Calculated properties

LDA predicts that Al2PAs (R-3m) has a mean density of states in a window of roughly ±0.4 eV centred on E_F of 0.335 states/eV per atom. GGA-PBE gives rhombohedral ZnSiN2 (R3m, No. 160) a calculated E_g of 0.6 eV. GGA-PBE predicts that the (11-20) surface of SiGe (R-3m) (5.9 Å film, hydrogen-capped) has an ionization energy of 4.8 eV. PBE+D3(BJ) gives the (11-20) facet of wurtzite GaAs (P6_3mc, No. 186) (t_film = 4.1 Å) an ionization energy of 5.5 eV. When GaAs (F-43m) is measured, the ionisation energy is 5.5 eV (sum of gap and electron affinity). HSE06@PBE predicts that the (001) facet of orthorhombic TaAgS3 (Pnma, No. 62) (t_film = 12.3 Å) has a calculated lowest direct band-gap energy E_dir of 1.425 eV. MACE-MPA-0+D3(BJ) (machine-learned potential) predicts that a sheet of monoclinic Sn3S2Se4 (Cm, No. 8) (1-layer) has a cleavage energy E_cl of 0.4 J/m^2. PBE+D3(BJ) predicts that a sheet of monoclinic ZnCd3Cl8 (C2/m, No. 12) (layer count 2) has an E_vac − E_CBM of 4.1 eV. LAK gives the (100) facet of orthorhombic Al2GaPAs2 (Imm2, No. 44) (t_film = 8.0 Å) an E_vac − E_CBM of 4.0 eV.